Within LDA, Fe2GaMnNi4 [#38] (remark: doubtful: it includes the strain energy of another functional's geometry) is found to have a ΔE_mix vs. P-6m2 MnFe6Ga and P-6m2 MnNi6Ga of 74.80 meV/atom.